Simulation summary

According to DFT (r2SCAN), Al₂YbGe₂ (#164) has a bulk modulus B of 68 GPa.